Q: What does PBEsol (partly with r2SCAN force constants) + T-matrix give for B at an interstitial site in argutite (GeO₂) (charge state +3) (remark: not checked against measurements; the defect's scattering is probably a little low; a charged defect's resonance can depend on the cell's size)?
A: The frequency of the lowest phonon-scattering resonance, sharp or broad, determined from scattering phase shifts is 5.9 THz.

Q: What does HSE06 (partly with r2SCAN force constants) + T-matrix give for a vacancy on O's site in ZnInGaO4 (R3m) (ordered model, (1 Zn + 3 In)-coordinated O site, charge +2) (remark: not checked against measurements; the defect's scattering is probably a little low; a charged defect's resonance can depend on the cell's size; the real, disordered material conducts heat much less well; a lower structure may have been missed; this charge state may not be the stable one)?
A: The frequency of the lowest phonon-scattering resonance, sharp or broad, determined from scattering phase shifts is 2.5 THz.

Task: estimate the r2SCAN + T-matrix result for a P atom occupying a Mg lattice site in periclase (MgO) (charge state +3) (remark: not checked against measurements; the defect's scattering is probably a little low; a charged defect's resonance can depend on the cell's size).
Answer: frequency of the lowest phonon-scattering resonance, sharp or broad, determined from scattering phase shifts 10 THz

Task: estimate the PBEsol (partly with r2SCAN force constants) + T-matrix result for interstitial H in α-Ga2O3 (R-3c) (charge +1) (remark: not checked against measurements; the defect's scattering is probably a little low; a charged defect's resonance can depend on the cell's size).
Answer: frequency of the lowest phonon-scattering resonance, sharp or broad, determined from scattering phase shifts 3.9 THz

Task: estimate the PBEsol (partly with r2SCAN force constants) + T-matrix result for a H atom occupying a P lattice site in cubic InP (F4̄3m, no. 216) (q = +2, with off-site relaxation of the hydrogen atom) (remark: not checked against measurements; the defect's scattering is probably a little low; a charged defect's resonance can depend on the cell's size).
Answer: frequency of the lowest phonon-scattering resonance, sharp or broad, determined from scattering phase shifts 1.4 THz

Task: estimate the PBEsol (partly with r2SCAN force constants) + T-matrix result for a W atom occupying a Ga lattice site in wurtzite GaN (P6₃mc, no. 186) (charge state +1, 2 unpaired electrons) (remark: not checked against measurements; the defect's scattering is probably a little low; a charged defect's resonance can depend on the cell's size; leaves out scattering by the defect's spin or reorientation; from a small supercell, whose images affect the defect strongly).
Answer: frequency of the lowest phonon-scattering resonance, sharp or broad, determined from scattering phase shifts 2.2 THz

Q: What does PBEsol (partly with r2SCAN force constants) + T-matrix give for Te on C's site in 3C-SiC (F-43m) (charge +2) (remark: not checked against measurements; the defect's scattering is probably a little low; a charged defect's resonance can depend on the cell's size)?
A: The frequency of the lowest phonon-scattering resonance, sharp or broad, determined from scattering phase shifts is 3.8 THz.

Task: estimate the HSE06 (partly with r2SCAN force constants) + T-matrix result for substitutional Ga in cubic C (Fd3̄m, no. 227) (charge state -1) (remark: not checked against measurements).
Answer: frequency of the lowest phonon-scattering resonance, sharp or broad, determined from scattering phase shifts 8.5 THz

Q: What does HSE06 (partly with r2SCAN force constants) + T-matrix give for Ta at an interstitial site in zinc-blende BP (charge state +1) (remark: not checked against measurements; from a small supercell, whose images affect the defect strongly)?
A: The frequency of the lowest phonon-scattering resonance, sharp or broad, determined from scattering phase shifts is 3.3 THz.

Q: What does PBEsol (partly with r2SCAN force constants) + T-matrix give for an As atom occupying a B lattice site in c-BN (charge state +2) (remark: not checked against measurements; the defect's scattering is probably a little low; a charged defect's resonance can depend on the cell's size; from a small supercell, whose images affect the defect strongly)?
A: The frequency of the lowest phonon-scattering resonance, sharp or broad, determined from scattering phase shifts is 7.9 THz.

Q: What does PBEsol (partly with r2SCAN force constants) + T-matrix give for a B atom occupying a Si lattice site in zinc-blende GeSi (ordered structure, -1 charge state) (remark: not checked against measurements; the real, disordered material conducts heat much less well)?
A: The frequency of the lowest phonon-scattering resonance, sharp or broad, determined from scattering phase shifts is 4.4 THz.

Q: What does PBEsol (partly with r2SCAN force constants) + T-matrix give for a N atom occupying an O lattice site in rutile O₂Sn (P4₂/mnm, no. 136) (charge state -1) (remark: not checked against measurements; the defect's scattering is probably a little low; a charged defect's resonance can depend on the cell's size)?
A: The frequency of the lowest phonon-scattering resonance, sharp or broad, determined from scattering phase shifts is 5.9 THz.